Relaxed structures from a DFT study of a Ga vacancy near the interface of HfO2 on GaN(0001)

They can include metastable forms and reference structures, such as a clean host or a free molecule. Learned potentials proposed many of the starting structures, and made any amorphous part.

A periodic cell (Ga74H4Hf36N75O73, charge +4, net moment 1 μB), relaxed in r2SCAN:
262
Lattice="11.4785 0 0 -0.4415 11.47 0 0.3635 -0.1144 23.3649" pbc="T T T"
N 6.745 0.416 0.074
N 8.982 2.609 0.091
N 5.807 3.36 0.075
N 2.571 3.96 0.118
N 1.841 7.023 0.1
N 10.275 7.873 0.11
N 1.013 10.241 0.12
N 0.579 1.577 0.194
N 11.03 4.723 0.165
N 8.063 5.622 0.249
N 7.036 8.659 0.188
N 4.187 9.378 0.208
N 9.355 10.932 0.323
N 3.691 0.986 0.371
N 4.916 6.383 0.428
Ga 4.369 4.497 0.641
Ga 0.576 8.422 0.684
Ga 8.857 9.091 0.699
Ga 2.808 10.615 0.74
Ga 8.512 0.851 0.757
Ga 10.764 2.912 0.807
Ga 7.572 3.78 0.756
Ga 1.298 5.274 0.786
Ga 9.884 6.103 0.807
Ga 3.506 7.68 0.809
Ga 5.873 10.091 0.815
Ga 5.42 1.612 0.858
Ga 2.252 2.187 0.883
Ga 6.758 6.895 0.877
Ga -0.317 11.377 0.983
N 8.497 0.764 2.741
N 7.593 3.816 2.749
N 4.444 4.506 2.723
N 8.922 9.131 2.724
N 5.402 1.529 2.805
N 2.276 2.246 2.834
N 10.702 3.006 2.793
N 1.395 5.339 2.8
N 9.803 6.1 2.782
Ga 4.912 6.323 2.755
N 6.726 6.862 2.847
N 3.587 7.657 2.817
N 0.567 8.362 2.761
N 5.867 9.977 2.779
N 2.744 10.67 2.751
N -0.351 11.399 2.889
Ga 4.095 9.436 3.337
Ga 6.747 0.275 3.4
Ga 3.625 0.976 3.381
Ga 0.511 1.735 3.443
Ga 8.926 2.534 3.385
Ga 5.827 3.319 3.359
Ga 2.695 4.038 3.372
Ga 11.106 4.8 3.382
Ga 8.053 5.576 3.397
Ga 1.877 7.101 3.419
Ga 10.259 7.887 3.372
Ga 7.166 8.676 3.366
Ga 1.005 10.132 3.417
Ga 9.331 10.913 3.391
N 5.821 3.318 5.333
N 7.167 8.671 5.348
N 4.13 9.642 5.268
N 6.737 0.249 5.359
N 3.608 0.997 5.354
N 0.483 1.75 5.395
N 8.9 2.537 5.363
N 2.675 4.045 5.351
N 11.102 4.816 5.367
N 8.031 5.582 5.37
N 10.267 7.873 5.37
N 0.964 10.143 5.391
N 9.338 10.933 5.359
N 2.001 7.121 5.601
Ga 8.489 0.75 6.014
Ga 5.387 1.467 5.963
Ga 2.238 2.212 5.982
Ga 10.649 3.026 6.038
Ga 7.59 3.794 6.009
Ga 9.831 6.1 6.031
Ga 8.96 9.184 6.031
Ga 5.866 9.943 6.001
Ga 2.698 10.689 5.998
Ga 11.094 11.435 6.006
Ga 4.384 4.263 6.057
Ga 1.337 5.221 6.076
Ga 7.014 6.975 6.093
Ga 0.494 8.422 6.099
N 3.231 7.103 6.239
N 3.309 7.292 7.506
N 5.368 1.485 7.901
N 2.251 2.267 7.92
N 7.569 3.792 7.945
N 4.461 4.543 7.91
N 6.647 6.885 7.938
N 5.8 9.912 7.939
N 2.68 10.674 7.938
N 11.518 -0.018 7.956
N 8.463 0.72 7.964
N 10.645 3.036 8.004
N 1.315 5.284 7.998
N 9.744 6.102 7.986
N 0.412 8.406 8.021
N 8.862 9.158 7.983
Ga 4.895 6.32 8.509
Ga 6.71 0.253 8.61
Ga 3.593 1.038 8.555
Ga 0.501 1.745 8.626
Ga 8.88 2.493 8.611
Ga 5.816 3.25 8.559
Ga 2.678 4.027 8.594
Ga 7.989 5.561 8.619
Ga 1.639 7.083 8.628
Ga 0.898 10.195 8.617
Ga 11.025 4.814 8.691
Ga 10.13 7.881 8.701
Ga 7.116 8.69 8.679
Ga 4.092 9.686 8.678
Ga 9.34 10.932 8.675
N 4.827 6.38 10.446
N 6.673 0.204 10.536
N 3.616 1.006 10.458
N 5.786 3.262 10.455
N 2.736 4.034 10.494
N 7.936 5.585 10.537
N 4 9.416 10.533
N 0.902 10.198 10.525
N 0.539 1.763 10.58
N 8.865 2.479 10.562
N 1.767 7.114 10.553
N 10.148 7.872 10.639
N 7.088 8.685 10.595
N 9.349 10.931 10.627
N 11.066 4.855 10.675
Ga 10.644 3.019 11.114
Ga 7.521 3.773 11.086
Ga 4.498 4.541 11.117
Ga 6.626 6.898 11.131
Ga 2.66 10.73 11.115
Ga 8.416 0.669 11.217
Ga 5.366 1.501 11.177
Ga 2.341 2.261 11.166
Ga 1.435 5.269 11.17
Ga 3.526 7.648 11.183
Ga 0.432 8.45 11.154
Ga 11.546 -0.015 11.301
Ga 9.657 6.113 11.346
Ga 5.76 9.95 11.313
Ga 8.852 9.161 11.393
O 10.571 2.79 12.947
O 7.492 3.658 12.932
O 4.797 4.266 12.919
O 2.053 5.28 12.944
O 6.343 6.9 12.942
H 8.808 9.239 12.935
O 2.481 11.038 12.873
O 5.334 1.312 12.961
O 2.481 2.401 13.031
O 3.366 7.858 13.037
O 0.609 8.618 13.005
O 8.271 0.607 13.117
O 9.165 6.206 13.097
O 5.572 9.931 13.134
O 0.31 0.086 13.15
Hf 8.794 2.462 13.946
Hf 1.512 7.04 13.92
Hf 0.676 1.941 14.027
Hf 6.464 5.123 14.087
Hf 3.908 0.835 14.182
Hf 5.104 8.047 14.186
Hf 3.363 4.355 14.352
Hf 1.216 10.199 14.36
O 4.705 6.039 14.621
O 11.423 5.973 14.679
Hf 6.876 11.082 14.693
O 6.807 8.995 14.943
Hf 9.423 6.178 15.04
O 8.911 4.107 15.08
O 1.882 0.809 15.163
O 1.483 3.42 15.212
O 3.08 10.435 15.153
O 10.447 1.847 15.387
O 3.972 2.555 15.449
O 2.413 5.913 15.438
O 5.542 0.408 15.545
O 1.445 8.282 15.492
O 7.751 1.686 15.556
O 7.42 6.364 15.574
O 6.034 4.105 15.758
O 11.323 10.165 15.817
O 8.551 10.701 15.873
O 4.283 8.373 16.111
O 9.694 7.935 16.236
Hf 0.688 4.949 16.345
Hf 7.821 8.804 16.63
Hf 10.693 0.17 16.692
Hf 5.992 2.235 16.703
Hf 4.182 10.39 16.843
Hf 9.35 3.134 16.937
O 9.968 5.259 16.875
Hf 2.515 2.21 17.04
Hf 2.978 7.13 17.015
O 6.244 10.19 17.075
Hf -0.008 8.593 17.192
O 4.637 5.851 17.31
O 2.408 4.347 17.39
Hf 6.669 5.463 17.405
O 0.835 1.204 17.547
O 0.714 6.599 17.532
O 7.516 3.454 17.596
O 11.38 3.608 17.631
O 3.545 0.509 17.694
O 6.881 7.5 17.914
O 2.065 8.908 17.87
O 9.795 1.428 18.063
O 4.426 2.833 18.092
O 10.644 10.202 18.212
O 6.105 0.922 18.346
O 8.201 9.556 18.647
Hf 3.82 4.722 18.797
O 8.411 5.786 18.849
O 4.45 9.816 18.826
Hf 10.401 5.608 18.875
O 3.087 6.735 19.098
O 10.381 7.644 19.137
Hf 6.39 10.585 19.113
Hf 11.53 2.246 19.19
O 5.869 4.847 19.225
O 2.177 2.653 19.329
Hf 4.292 1.14 19.609
O 10.059 3.699 19.639
Hf 7.931 7.59 19.691
Hf 2.87 8.957 19.709
Hf 9.639 10.474 19.953
O 11.39 0.566 20.331
O 2.342 10.752 20.323
O 8.352 0.158 20.405
O 6.453 8.953 20.431
O 1.368 5.081 20.617
O 5.696 0.04 20.724
O 5.53 2.495 20.683
O 1.327 7.91 20.802
O 3.918 4.718 20.975
O 9.024 8.747 21.017
Hf 6.194 4.368 21.087
O 10.087 5.879 21.097
O 6.842 6.466 21.225
O 3.997 7.926 21.167
O 0.218 2.851 21.296
O 7.948 3.377 21.259
Hf 2.597 6.436 21.32
Hf 10.828 7.838 21.286
O 11.16 9.867 21.262
O 2.963 1.478 21.375
Hf 2.159 3.333 21.406
Hf 7.077 1.302 21.464
Hf 1.435 -0.048 21.603
Hf 9.999 3.902 21.656
Hf 5.803 8.071 22.005
H 8.338 5.729 22.616
H 3.994 0.981 22.716
H 9.835 10.815 22.676

A periodic cell (Ga74H4Hf36N75O73, charge +2, net moment 1 μB), relaxed in r2SCAN:
262
Lattice="11.4785 0 0 -0.4415 11.47 0 0.3635 -0.1144 23.3649" pbc="T T T"
N 6.706 0.359 0.107
N 8.936 2.547 0.075
N 5.785 3.302 0.075
N 2.575 3.919 0.096
N 10.961 4.68 0.149
N 4.913 6.323 0.088
N 10.242 7.842 0.087
N 1.005 10.229 0.133
N 0.555 1.541 0.187
N 1.843 6.988 0.185
N 6.99 8.61 0.225
N 4.168 9.308 0.232
N 8.014 5.593 0.254
N 9.323 10.886 0.338
N 3.666 0.914 0.393
Ga 0.538 8.421 0.616
Ga 4.386 4.509 0.696
Ga 1.248 5.176 0.718
Ga 8.807 9.044 0.715
Ga 8.466 0.795 0.786
Ga 10.716 2.857 0.797
Ga 7.544 3.742 0.769
Ga 9.83 6.078 0.805
Ga 3.618 7.563 0.839
Ga 2.805 10.537 0.794
Ga 5.393 1.569 0.888
Ga 2.241 2.147 0.872
Ga 6.636 6.817 0.926
Ga 5.823 10.03 0.884
Ga -0.35 11.346 0.988
N 7.576 3.776 2.747
N 4.449 4.516 2.69
N 1.347 5.232 2.74
N 0.497 8.37 2.705
N 8.878 9.098 2.733
N 8.446 0.707 2.766
N 5.38 1.485 2.821
N 2.27 2.197 2.824
N 10.666 2.957 2.783
N 9.783 6.069 2.771
N 6.676 6.816 2.825
N 3.589 7.541 2.819
N 2.748 10.585 2.826
Ga 1.794 7.039 2.927
N 5.771 9.895 2.877
N -0.381 11.374 2.893
Ga 3.619 0.926 3.405
Ga 0.502 1.713 3.446
Ga 8.885 2.487 3.397
Ga 5.801 3.288 3.393
Ga 2.723 3.997 3.36
Ga 11.062 4.753 3.375
Ga 8.017 5.55 3.419
Ga 10.212 7.855 3.364
Ga 7.126 8.609 3.414
Ga 0.978 10.117 3.42
Ga 9.298 10.875 3.413
Ga 6.693 0.207 3.454
Ga 4.917 6.256 3.472
Ga 4.018 9.289 3.498
N 5.82 3.24 5.348
N 2.737 4.022 5.329
N 5.023 6.237 5.33
N 6.671 0.148 5.4
N 3.619 0.939 5.364
N 0.506 1.76 5.396
N 8.891 2.487 5.368
N 11.11 4.806 5.356
N 8.074 5.563 5.37
N 10.265 7.86 5.351
N 7.147 8.609 5.375
N 0.953 10.18 5.382
N 9.323 10.903 5.376
N 3.942 9.194 5.641
Ga 11.502 0.001 6.012
Ga 8.438 0.702 6.024
Ga 5.39 1.475 5.987
Ga 2.299 2.209 5.983
Ga 10.627 2.998 6.032
Ga 7.575 3.79 5.981
Ga 4.522 4.575 5.963
Ga 9.794 6.087 6.027
Ga 6.675 6.819 5.973
Ga 8.872 9.14 6.038
Ga 1.342 4.992 6.098
Ga 0.341 8.585 6.132
Ga 5.823 9.829 6.076
Ga 2.693 10.685 6.065
N 3.274 8.079 6.29
N 3.56 7.841 7.698
N 5.391 1.517 7.923
N 2.281 2.307 7.921
N 7.597 3.816 7.935
N 4.492 4.602 7.91
N 1.402 5.374 7.947
N 6.705 6.907 7.944
N 11.536 0.012 7.958
N 8.48 0.744 7.973
N 10.684 3.078 7.997
N 9.789 6.123 7.98
N 0.477 8.428 7.998
N 8.909 9.172 7.989
N 5.838 9.946 7.997
N 2.703 10.745 7.984
Ga 5.821 3.305 8.528
Ga 4.923 6.408 8.457
Ga 1.843 7.181 8.542
Ga 6.71 0.259 8.616
Ga 3.629 1.062 8.572
Ga 0.538 1.782 8.616
Ga 8.898 2.527 8.592
Ga 2.767 4.068 8.561
Ga 8.001 5.608 8.581
Ga 4.071 9.526 8.616
Ga 0.943 10.248 8.619
Ga 11.084 4.872 8.667
Ga 10.175 7.89 8.689
Ga 7.145 8.678 8.662
Ga 9.354 10.95 8.665
N 5.817 3.296 10.448
N 4.859 6.421 10.45
N 3.646 1.054 10.482
N 2.764 4.072 10.474
N 7.977 5.615 10.525
N 1.821 7.157 10.507
N 4.032 9.456 10.543
N 0.936 10.231 10.525
N 6.702 0.243 10.551
N 0.57 1.794 10.577
N 8.901 2.512 10.554
N 10.193 7.903 10.626
N 7.129 8.712 10.602
N 9.381 10.958 10.621
N 11.112 4.89 10.651
Ga 10.678 3.057 11.093
Ga 7.551 3.811 11.056
Ga 4.534 4.588 11.084
Ga 1.479 5.325 11.124
Ga 6.653 6.924 11.116
Ga 0.482 8.472 11.122
Ga 2.713 10.761 11.101
Ga 8.446 0.7 11.19
Ga 5.402 1.543 11.182
Ga 2.37 2.308 11.155
Ga 3.571 7.694 11.178
Ga 11.575 0.012 11.285
Ga 9.69 6.143 11.317
Ga 5.78 9.977 11.284
Ga 8.883 9.186 11.381
O 10.596 2.827 12.935
O 7.508 3.689 12.916
O 4.801 4.282 12.906
O 2.059 5.313 12.925
O 6.373 6.916 12.948
H 8.874 9.268 12.928
O 2.501 11.069 12.871
O 5.372 1.331 12.979
O 2.498 2.445 13.032
O 0.642 8.644 12.985
O 0.33 0.109 13.144
O 8.31 0.63 13.101
O 9.223 6.246 13.079
O 3.387 7.886 13.05
O 5.618 9.96 13.131
Hf 8.809 2.493 13.914
Hf 1.53 7.067 13.907
Hf 0.691 1.961 14.01
Hf 6.455 5.132 14.078
Hf 3.929 0.852 14.182
Hf 5.127 8.06 14.18
Hf 3.355 4.368 14.32
Hf 1.236 10.224 14.346
O 4.709 6.053 14.613
Hf 6.879 11.108 14.637
O 11.438 6.006 14.679
Hf 9.43 6.209 15.021
O 6.811 9.026 14.96
O 8.941 4.128 15.062
O 1.898 0.836 15.157
O 1.485 3.439 15.209
O 3.092 10.461 15.161
O 10.461 1.866 15.377
O 3.984 2.572 15.445
O 2.423 5.93 15.426
O 7.754 1.72 15.521
O 1.452 8.308 15.484
O 5.565 0.411 15.552
O 7.429 6.359 15.56
O 6.045 4.118 15.763
O -0.143 10.193 15.806
O 8.546 10.742 15.866
O 4.289 8.39 16.112
O 9.699 7.964 16.23
Hf 0.698 4.973 16.334
Hf 7.83 8.857 16.641
Hf 10.7 0.191 16.683
Hf 6.012 2.246 16.699
Hf 9.367 3.158 16.912
O 9.986 5.282 16.852
Hf 4.194 10.4 16.858
Hf 2.53 2.23 17.033
Hf 2.983 7.141 17.012
O 6.239 10.184 17.126
Hf 0.003 8.614 17.178
O 4.655 5.878 17.309
O 2.421 4.367 17.38
Hf 6.684 5.477 17.406
O 0.84 1.235 17.538
O 0.733 6.622 17.513
O 7.537 3.464 17.586
O 11.381 3.649 17.647
O 3.551 0.531 17.698
O 6.905 7.516 17.896
O 2.071 8.92 17.869
O 9.802 1.451 18.051
O 4.437 2.849 18.088
O 10.646 10.219 18.206
O 6.115 0.937 18.35
O 8.211 9.595 18.656
Hf 3.838 4.742 18.789
O 8.425 5.799 18.809
Hf 10.397 5.605 18.864
O 4.434 9.857 18.853
O 3.075 6.735 19.093
O 10.414 7.646 19.131
Hf 11.528 2.261 19.189
O 5.88 4.867 19.242
Hf 6.391 10.595 19.155
O 2.168 2.698 19.324
Hf 4.323 1.159 19.613
O 10.05 3.703 19.642
Hf 7.939 7.601 19.683
Hf 2.867 8.95 19.72
Hf 9.639 10.496 19.961
O 11.406 0.573 20.32
O 2.332 10.734 20.347
O 8.355 0.185 20.443
O 6.453 8.936 20.421
O 5.705 0.069 20.747
O 5.539 2.52 20.685
O 1.357 5.13 20.718
O 3.902 4.712 20.948
O 1.352 7.914 20.87
O 9.031 8.759 21.007
Hf 6.158 4.421 21.14
O 10.071 5.883 21.078
O 4.009 7.939 21.145
O 6.914 6.475 21.16
O 11.694 2.862 21.287
O 7.925 3.422 21.276
Hf 10.829 7.831 21.268
O 11.159 9.871 21.265
O 2.962 1.475 21.364
Hf 2.163 3.338 21.388
Hf 2.639 6.443 21.391
Hf 7.071 1.342 21.518
Hf 1.434 -0.044 21.615
Hf 9.977 3.909 21.66
Hf 5.818 8.024 22.021
H 8.278 5.719 22.628
H 3.993 0.881 22.736
H 9.794 10.774 22.691

A periodic cell (Ga74H4Hf36N75O73, charge +1), relaxed in r2SCAN:
262
Lattice="11.4785 0 0 -0.4415 11.47 0 0.3635 -0.1144 23.3649" pbc="T T T"
N 6.729 0.437 0.078
N 8.954 2.622 0.087
N 5.781 3.408 0.078
N 2.574 3.992 0.11
N 4.897 6.407 0.127
N 10.258 7.884 0.09
N 1.011 10.276 0.118
N 0.575 1.61 0.189
N 10.978 4.74 0.162
N 1.862 7.049 0.194
N 7.007 8.655 0.207
N 4.181 9.38 0.199
N 8.017 5.654 0.267
N 9.341 10.941 0.322
N 3.677 0.999 0.363
Ga 0.553 8.462 0.643
Ga 4.376 4.593 0.719
Ga 8.824 9.092 0.707
Ga 8.494 0.863 0.775
Ga 10.735 2.925 0.816
Ga 7.55 3.807 0.78
Ga 1.259 5.255 0.765
Ga 9.836 6.124 0.823
Ga 5.848 10.1 0.832
Ga 2.818 10.616 0.756
Ga 5.403 1.654 0.855
Ga 2.252 2.219 0.889
Ga 6.639 6.875 0.941
Ga 3.61 7.66 0.879
Ga -0.329 11.408 0.981
N 8.483 0.777 2.745
N 4.439 4.597 2.712
N 0.503 8.418 2.707
N 8.886 9.148 2.722
N 5.39 1.564 2.79
N 2.273 2.273 2.83
N 10.686 3.019 2.796
N 7.58 3.834 2.755
N 1.362 5.321 2.774
N 9.78 6.116 2.787
N 6.666 6.873 2.841
N 5.831 9.999 2.801
N 2.743 10.686 2.766
N 3.609 7.687 2.853
N -0.364 11.423 2.886
Ga 1.821 7.123 3.074
Ga 6.726 0.303 3.419
Ga 3.625 1.007 3.397
Ga 8.903 2.551 3.406
Ga 5.798 3.36 3.395
Ga 2.716 4.063 3.404
Ga 11.075 4.814 3.412
Ga 8.012 5.606 3.439
Ga 10.214 7.904 3.376
Ga 7.127 8.675 3.402
Ga 0.997 10.161 3.414
Ga 9.314 10.923 3.407
Ga 0.511 1.761 3.458
Ga 4.896 6.347 3.464
Ga 4.081 9.489 3.486
N 3.62 0.984 5.346
N 5.805 3.309 5.347
N 6.713 0.25 5.358
N 0.505 1.762 5.402
N 8.898 2.532 5.371
N 2.71 4.044 5.366
N 11.096 4.831 5.383
N 8.014 5.612 5.389
N 4.931 6.297 5.351
N 10.216 7.887 5.357
N 7.079 8.663 5.359
N 1.021 10.141 5.374
N 9.344 10.92 5.366
N 2.049 7.083 5.553
N 3.081 7.564 5.839
Ga 11.552 -0.02 6.003
Ga 8.468 0.736 6.016
Ga 5.388 1.523 5.968
Ga 2.291 2.228 5.995
Ga 10.642 3.025 6.042
Ga 7.566 3.817 5.997
Ga 4.482 4.59 6.007
Ga 9.763 6.104 6.039
Ga 6.614 6.878 6.016
Ga 8.835 9.165 6.03
Ga 5.717 9.938 5.951
Ga 2.854 10.621 5.951
Ga 1.346 5.127 6.112
Ga 0.349 8.532 6.118
N 11.539 -0.035 7.949
N 5.383 1.484 7.903
N 2.277 2.252 7.932
N 7.579 3.789 7.947
N 4.479 4.55 7.944
N 5.767 9.896 7.907
N 2.729 10.65 7.902
N 8.463 0.708 7.964
N 10.663 3.034 8.008
N 1.363 5.306 8.011
N 9.765 6.093 7.992
N 6.657 6.864 7.972
N 0.464 8.368 8.002
N 8.873 9.145 7.979
N 3.53 7.595 8.077
Ga 3.625 0.975 8.529
Ga 5.801 3.263 8.54
Ga 6.678 0.195 8.573
Ga 0.528 1.738 8.608
Ga 8.878 2.49 8.59
Ga 2.742 4.02 8.584
Ga 7.975 5.587 8.591
Ga 4.87 6.352 8.581
Ga 7.092 8.65 8.624
Ga 4.024 9.358 8.587
Ga 0.959 10.183 8.577
Ga 9.347 10.916 8.648
Ga 11.064 4.829 8.678
Ga 1.813 7.102 8.655
Ga 10.157 7.868 8.681
N 6.692 0.182 10.518
N 3.634 0.985 10.45
N 5.803 3.237 10.462
N 2.754 4.018 10.507
N 7.965 5.574 10.537
N 0.931 10.181 10.502
N 0.556 1.748 10.574
N 8.882 2.467 10.556
N 4.87 6.332 10.573
N 1.76 7.093 10.636
N 10.164 7.87 10.624
N 7.097 8.669 10.579
N 4.021 9.405 10.556
N 9.37 10.919 10.608
N 11.088 4.838 10.671
Ga 2.366 2.241 11.138
Ga 10.66 3.006 11.088
Ga 7.536 3.768 11.056
Ga 4.524 4.514 11.14
Ga 6.648 6.882 11.144
Ga 0.446 8.439 11.146
Ga 2.707 10.699 11.093
Ga 8.428 0.653 11.173
Ga 5.389 1.473 11.154
Ga 1.455 5.252 11.173
Ga 3.555 7.637 11.183
Ga 11.571 -0.036 11.266
Ga 9.679 6.104 11.314
Ga 5.755 9.928 11.274
Ga 8.851 9.15 11.355
O 10.591 2.79 12.936
O 7.506 3.658 12.92
H 8.822 9.242 12.904
O 2.491 11.02 12.868
O 5.362 1.265 12.956
O 2.505 2.364 13.025
O 4.817 4.211 12.963
O 2.073 5.246 12.969
O 6.406 6.892 12.99
O 0.607 8.628 13.012
O 0.323 0.075 13.133
O 8.296 0.6 13.094
O 9.219 6.22 13.081
O 3.382 7.86 13.078
O 5.629 9.922 13.133
Hf 8.806 2.459 13.908
Hf 1.54 7.042 13.887
Hf 0.697 1.926 13.992
Hf 6.466 5.099 14.091
Hf 3.918 0.818 14.164
Hf 5.131 8.031 14.182
Hf 1.224 10.192 14.344
Hf 3.373 4.347 14.364
O 4.715 6.028 14.625
Hf 6.876 11.071 14.632
O 11.437 5.975 14.672
Hf 9.431 6.185 15.016
O 6.815 8.996 14.969
O 8.926 4.104 15.053
O 1.876 0.804 15.168
O 1.49 3.404 15.203
O 3.082 10.44 15.167
O 10.456 1.842 15.373
O 2.419 5.921 15.429
O 5.564 0.382 15.547
O 7.747 1.699 15.523
O 3.987 2.523 15.459
O 1.447 8.275 15.481
O 7.435 6.333 15.587
O 6.027 4.095 15.781
O 11.323 10.163 15.804
O 8.547 10.716 15.87
O 4.291 8.369 16.119
O 9.7 7.936 16.234
Hf 0.699 4.944 16.318
Hf 7.833 8.824 16.646
Hf 10.705 0.177 16.677
Hf 6.009 2.219 16.697
O 9.98 5.256 16.846
Hf 9.361 3.135 16.902
Hf 4.192 10.378 16.852
Hf 2.524 2.204 17.033
Hf 2.984 7.118 17.012
O 6.241 10.162 17.121
Hf 0.005 8.589 17.174
O 2.441 4.341 17.346
O 4.652 5.858 17.319
Hf 6.679 5.46 17.419
O 0.723 6.585 17.514
O 0.844 1.212 17.56
O 7.535 3.446 17.589
O 11.378 3.615 17.619
O 3.548 0.502 17.713
O 6.894 7.504 17.917
O 2.068 8.896 17.868
O 9.797 1.434 18.045
O 4.418 2.809 18.113
O 10.66 10.205 18.199
O 6.13 0.918 18.351
O 8.223 9.568 18.653
Hf 3.828 4.715 18.799
Hf 10.398 5.614 18.841
O 8.425 5.797 18.801
O 4.439 9.837 18.851
O 3.063 6.708 19.094
O 10.446 7.647 19.123
Hf 6.404 10.563 19.14
Hf 11.52 2.267 19.193
O 5.87 4.835 19.247
O 2.102 2.786 19.341
Hf 4.342 1.114 19.62
O 10.06 3.725 19.636
Hf 7.939 7.584 19.704
Hf 2.868 8.923 19.716
Hf 9.663 10.476 19.947
O 11.415 0.57 20.32
O 8.379 0.164 20.42
O 6.467 8.925 20.425
O 2.367 10.724 20.351
O 5.73 0.039 20.739
O 5.548 2.491 20.701
O 1.333 5.16 20.815
O 1.38 7.913 20.885
O 3.897 4.701 20.955
O 9.054 8.749 21.002
O 10.041 5.906 21.069
O 4.026 7.931 21.13
Hf 6.159 4.393 21.151
O 6.899 6.46 21.174
O 11.187 9.861 21.242
O 2.954 1.491 21.322
O 11.657 2.863 21.299
O 7.935 3.406 21.264
Hf 10.855 7.823 21.275
Hf 2.123 3.352 21.419
Hf 2.666 6.441 21.441
Hf 7.106 1.323 21.478
Hf 1.455 -0.051 21.6
Hf 9.977 3.936 21.663
Hf 5.814 8.034 22.036
H 8.28 5.776 22.64
H 3.984 0.985 22.709
H 9.811 10.829 22.675
